First-principles data

Q: What does HSE06 with spin-orbit coupling where it matters, at 300 K give for Rb4BeP2 (space group R-3m)?
A: The valence-band DOS effective mass m<sub>d</sub>* from HSE06 is 5.19 m_0.

Q: What does HSE06 with spin-orbit coupling where it matters, at 300 K give for In<sub>4</sub>AsP<sub>3</sub> (space group I-42m)?
A: The valence-band DOS effective mass m<sub>d</sub>* from HSE06 is 0.77 m_0.

Q: What does HSE06 with spin-orbit coupling where it matters, at 300 K give for SrCaGe (space group Pnma)?
A: The valence-band DOS effective mass m<sub>d</sub>* from HSE06 is 1.27 m_0.

Task: estimate the HSE06 with spin-orbit coupling where it matters, at 300 K result for CdZn<sub>3</sub>O<sub>4</sub> (space group P3m1).
Answer: valence-band DOS effective mass m<sub>d</sub>* from HSE06 4.07 m_0